First-principles data

crystal & case & theory & remark & activation energy of non-dissociative desorption at 250 °C (Arrhenius) [eV] & base-10 logarithm of the Arrhenius A factor for non-dissociative desorption in s⁻¹ at 250 °C & common logarithm of k_des in s⁻¹ for the molecularly adsorbed species leaving intact at 150 °C & common logarithm of k_des in s⁻¹ for the molecularly adsorbed species leaving intact at 250 °C & common logarithm of k_des in s⁻¹ for the molecularly adsorbed species leaving intact at 350 °C \\
\hline
non-crystalline SiO2 with 4.1 surface OH groups per square nanometer & (cyclopentadienyl)trimethoxohafnium adsorbed on a full inhibitor layer of bis(dimethylamino)dimethylsilane (bound by SiMe2(NMe2)2 + H* → SiC4H12N* + C2H7N; 2.1 per nm²), 1.45 nm² cell & transition-state theory on r²SCAN+rVV10 & not checked against measurements; one patch of a glass that a learned potential made; the slab has a lower form; with estimated vibrations & 0.65 & 18.3 & 10.6 & 12.1 & 13.1 \\